Formula, Theory, Remark, Band offset VBM(Gd2O3) − VBM(PbS) [eV]
cubic Gd2O3(110)/cubic PbS(100) interface, r2SCAN+rVV10 with HSE06 band edges, 4f levels left out, -2.62